Calculated properties

compound; case; method; remark; common logarithm of the net per-site reaction rate in s⁻¹ at 150 °C, competition from other reactions ignored; common logarithm of the net per-site reaction rate in s⁻¹ at 250 °C, competition from other reactions ignored; common logarithm of the net per-site reaction rate in s⁻¹ at 350 °C, competition from other reactions ignored
amorphous SiO₂ surface with an OH density of 4.1 nm⁻²; "reaction O-H* + Ru(dmbd)(CO)3 → O-Ru(CO)3(dmbd·H)* (Ru(dmbd)(CO)3 = tricarbonyl(2,3-dimethylbutadiene)ruthenium) at a full inhibitor layer of bis(dimethylamino)dimethylsilane (bound by SiMe2(NMe2)2 + H* → SiC4H12N* + C2H7N; 2.1 per nm²), surface cell area 1.45 nm², p = 10 Pa"; transition-state theory on r2SCAN+rVV10; "not checked against measurements; one patch of a glass that a learned potential made; the product can fall back, so it assumes a further step that takes 1 s; the slab has a lower form; with estimated vibrations"; -27.6; -23.1; -21.3